Simulation summary

Formula & Case & Functional & Remark & Energy relative to AbA BaaB stacking [meV per unit cell] & Interlayer spacing between the facing atomic planes [Å] & Electrostatic potential step (vacuum above minus below) [mV] \\
\hline
a bilayer of GaSe-type Ga2SSe (S-Ga-Ga-Se from the bottom) on H-MoTe2 midway between AbA BaaB and AbA CbbC stacking & sites lettered from the bottom, anions in capitals, strained to a common lattice & r2SCAN+rVV10 & not checked against measurements & 19.05 & 3.521 & 248.0 \\